| formula | space group | system | functional | remark | result |
|---|---|---|---|---|---|
| ordered NbW$_{0.5}$Mo$_{0.5}$O$_4$ | Pmmm, orthorhombic | - | PBEsol | - | density of electronic states g(E) within roughly 0.4 eV on either side of the Fermi level 0.463 states/eV per atom |
| Sr$_3$Nb$_2$S$_7$ | C2/m, monoclinic | at a pressure of 0.5 GPa | r2SCAN | - | density of electronic states g(E) within roughly 0.4 eV on either side of the Fermi level 0.265 states/eV per atom |
| MnCoSn$_4$ | I422, tetragonal | +0.75% biaxial strain parallel to (110) | PBE | doubtful | density of electronic states g(E) within roughly 0.4 eV on either side of the Fermi level 0.555 states/eV per atom; maximum local spin moment 2.676 μ_B; E$_{strain}$ 1.146 meV per atom; average in-plane stress (σ$_{xx}$ + σ$_{yy}$)/2 (tensile > 0) 1.303 GPa |
| ZrNb$_2$TaSi$_8$ | C222, orthorhombic | +1.2% biaxial strain parallel to (001) | r2SCAN | - | density of electronic states g(E) within roughly 0.4 eV on either side of the Fermi level 0.281 states/eV per atom; E$_{strain}$ 6.057 meV per atom; average in-plane stress (σ$_{xx}$ + σ$_{yy}$)/2 (tensile > 0) 5.362 GPa |
| Ag$_{11}$CuSn$_4$ | Pmm2, orthorhombic | +2.4% biaxial strain parallel to (001), zero out-of-plane strain | LDA | doubtful: the k-mesh, or the interpolation on it, may be too coarse | density of electronic states g(E) within roughly 0.4 eV on either side of the Fermi level 0.260 states/eV per atom |
| Hf$_2$Zr$_3$VN$_6$ | C2, monoclinic | uniaxial strain ∥ [010]: +1.5% | r²SCAN+SOC | - | density of electronic states g(E) within roughly 0.4 eV on either side of the Fermi level 0.358 states/eV per atom |
| VW3Si8 | Immm | - | PBE | doubtful: the average over energy may be far from the value at the Fermi level itself, and can even change the other way | density of electronic states g(E) within roughly 0.4 eV on either side of the Fermi level 0.250 states/eV per atom |
| TiNb$_2$Mo$_3$N$_6$ | P3m1, trigonal | under +2.25% shear between [11-20] and [1-100] | PBE | - | density of electronic states g(E) within roughly 0.4 eV on either side of the Fermi level 0.430 states/eV per atom |
| TiTaNbCo9 | P4mm | +1.6% biaxial strain in the (001) plane | PBE | - | density of electronic states g(E) within roughly 0.4 eV on either side of the Fermi level 1.139 states/eV per atom |
| orthorhombic AgAs2CuS2 | Pmn21, orthorhombic | (001) biaxial strain, ε = +1% | PBE+D3(BJ) | - | density of electronic states g(E) within roughly 0.4 eV on either side of the Fermi level 0.102 states/eV per atom |
| NbMo2ReS8 | P3m1 | - | PBE | - | density of electronic states g(E) within roughly 0.4 eV on either side of the Fermi level 0.379 states/eV per atom; spin polarization near the Fermi level 4.99 %; maximum local spin moment 0.186 μ_B |
| ordered Zr$_{0.25}$Ti$_{0.75}$Si$_2$ | Amm2, orthorhombic | uniaxial strain ∥ [010]: +1.6%, transverse dimensions constant | LDA | - | density of electronic states g(E) within roughly 0.4 eV on either side of the Fermi level 0.316 states/eV per atom |
| Ga$_3$B$_3$N$_5$As | P3m1, trigonal | at a pressure of 1 GPa | LDA | - | density of electronic states g(E) within roughly 0.4 eV on either side of the Fermi level 0.119 states/eV per atom |
| Zr$_6$NbN$_7$ | R-3m, rhombohedral | - | rSCAN | - | density of electronic states g(E) within roughly 0.4 eV on either side of the Fermi level 0.325 states/eV per atom |
| Hf2MoTiO8 | P-4m2 | - | r2SCAN | - | density of electronic states g(E) within roughly 0.4 eV on either side of the Fermi level 0.140 states/eV per atom; spin polarization near the Fermi level 45.02 %; maximum local spin moment 1.701 μ_B |
| Ti$_3$VSi$_8$ | C222, orthorhombic | -2% biaxial strain parallel to (001) | PBEsol | - | density of electronic states g(E) within roughly 0.4 eV on either side of the Fermi level 0.283 states/eV per atom; E$_{strain}$ 14.20 meV per atom; average in-plane stress (σ$_{xx}$ + σ$_{yy}$)/2 (tensile > 0) -8.808 GPa |
| Ca$_3$LaGe$_8$ | P-4m2, tetragonal | +1% biaxial strain parallel to (100) | PBE+D3 | - | density of electronic states g(E) within roughly 0.4 eV on either side of the Fermi level 0.332 states/eV per atom |
| Cu2FeTiSe4 | I-42m | - | PBEsol | - | density of electronic states g(E) within roughly 0.4 eV on either side of the Fermi level 0.557 states/eV per atom; maximum local spin moment 2.936 μ_B |
| ordered In$_{1.5}$Ga$_{1.5}$N$_2$As | P3m1, trigonal | uniaxial strain ∥ [0001]: +2.25% | PBE | - | density of electronic states g(E) within roughly 0.4 eV on either side of the Fermi level 0.190 states/eV per atom |
| copper peroxide | Fd-3m, cubic | - | PBE | - | density of electronic states g(E) within roughly 0.4 eV on either side of the Fermi level 0.774 states/eV per atom; maximum local spin moment 0.316 μ_B; energy difference ΔE with respect to the Cmcm phase -17.26 meV per atom |
| Hf3Ta2S6Se4 | P3m1 | +2.4% biaxial strain in the (0001) plane | LDA | - | density of electronic states g(E) within roughly 0.4 eV on either side of the Fermi level 0.322 states/eV per atom |
| Hf$_2$ZrNbO$_8$ | P-4m2, tetragonal | uniaxial strain ∥ [110]: -0.75% | PBE | doubtful: the average over energy may be far from the value at the Fermi level itself, and can even change the other way | density of electronic states g(E) within roughly 0.4 eV on either side of the Fermi level 0.263 states/eV per atom |
| trimolybdenum phosphide | I-42m, tetragonal | - | PBE | - | density of electronic states g(E) within roughly 0.4 eV on either side of the Fermi level 0.686 states/eV per atom |
| NbTi$_2$SnO$_8$ | Imm2, orthorhombic | - | PBEsol | doubtful | density of electronic states g(E) within roughly 0.4 eV on either side of the Fermi level 0.317 states/eV per atom |